We ran HSE06@PBE on Ge3Hf3N8 in P-6, no. 174 and found that its theoretical minimum direct band gap is 2.754 eV.

We ran revPBE+D3(BJ) on AlInPSb in Pmm2, no. 25 (+1% biaxial strain in the (001) plane) (remark: without LO-TO splitting) and found that its highest optical phonon frequency at Γ is 379 cm^-1.